When MnGe2 in I4/mcm is calculated with DFT-PBEsol, the DOS near EF (about ±0.2 eV) is 0.617 states/eV per atom, the electron spin polarization in an energy window around EF is 2.63 % and the largest on-site spin moment is 1.520 μ_B. We ran DFT-r2SCAN on a Sc-on-Hf substitution (ScHf) in Hf2Mn3Ga in R-3m (sublattice concentration 1/8) and found that its lattice parameter a is 4.877 Å, its c-axis lattice parameter is 12.50 Å, its mean dopant–neighbour distance over the 16 closest atoms is 2.937 Å and its volume change per atom is -0.031 %. We ran DFT-HSE06 on a neutral Sn vacancy in BaSrZn2Sn2 in P-3m1 (24-atom cell, from the pure elements) (remark: doubtful: it includes the strain energy of another functional's geometry) and found that its defect formation energy is 2.47 eV. We ran SevenNet-l3i5 (machine-learned potential) on a S-on-N substitution (SN) (site 2 of 6) in Hf6ZrCN6 in Cm (sublattice concentration 1/18) and found that its substitutional energy is 1.88 eV. We ran DFT-PBEsol on the (001) surface of InP in P42/mnm (18.7 Å film) and found that its surface energy γ is 0.66 J/m². As measured, InP (F-43m) has a surface energy of 0.86 J/m² ((110) face, fracture surface energy). When a Sn-on-As substitution (SnAs) (next to 1 Ga and 3 In) in In5GaN4As2 in P1 (sublattice concentration 1/4) is calculated with DFT-PBEsol, the DOS near EF (about ±0.4 eV) is 0.099 states/eV per atom. We ran N12-SX on the (100) surface of NaBeP in P4/nmm (11.2 Å film) and found that its theoretical Eg (direct) is 2.070 eV. When the (0 1 0) facet of Ga3Al2P2Sb3 in Cm (thickness t = 8.3 Å) is calculated with DFT-r2SCAN, the electron affinity is 4.04 eV. We ran DFT-HSE06 on the (0 0 1) facet of Cs2MnSnTe4 in Fddd (thickness t = 19.0 Å) and found that its magnetic moment per atom is 0.62 Bohr magnetons per atom. We ran WC on D022 NbAl3 in I4/mmm and found that its DOS near EF (about ±0.4 eV) is 0.178 states/eV per atom. We ran HSEsol on the (0 1 0) facet of LiMnF4 in P21/c (thickness t = 9.3 Å) and found that its theoretical band gap is 3.96 eV. We ran GFN1-xTB (tight binding) on Sn6Si3Ge in Cm and found that its Sn3Si2–Sn3Ge2 mixing energy (Imm2 endmembers as reference) is -47.85 meV atom⁻¹.